Simulation summary

sinoite (disilicon dinitride oxide), +2.4% [100] uniaxial strain, lateral dimensions fixed; HSE06@PBE; theoretical bandgap: 6.31 eV
K2HgO2 (I4/mmm); PBEsol; theoretical smallest direct gap: 2.064 eV